| Compound | Symmetry | Functional | Result |
|---|---|---|---|
| NaCaY2Mn2Zr2O12 | Cc | HSE06 | calculated least direct gap 1.66 eV |
| TbInSiO5 | C2/c | r2SCAN | energy of formation -2.9 eV per atom |
| F7FeGe | P42/mmc, no. 131 | r2SCAN+U+rVV10 | net moment 0.0 μB per atom |
| HfMnSn2 | Pbam, no. 55 | r2SCAN | volume 20 Å³ per atom |
| Al2B2Mn4Mo2Zn5 | Cmmm, no. 65 | r2SCAN | largest atomic moment 3.84 μB; magnetisation 0.00 T; size of the spin polarisation at Fermi level 0.00 %; lead of parallel spins over the best other order -20 meV per magnetic atom |
| Cu(C10H10N4)(NO3)2 | P-1 | r2SCAN+rVV10 | bulk modulus 20 GPa |
| As3Sc3Sr | P3m1, no. 156 | r2SCAN | density 4.28 g/cm³; energy above competing phases 107 meV/atom; cohesive energy 4.52 eV/atom; states at Fermi level 0.25 per eV per atom |
| Ca4Ru3SbO14 | R-3m | r2SCAN | volume 12 Å³ per atom |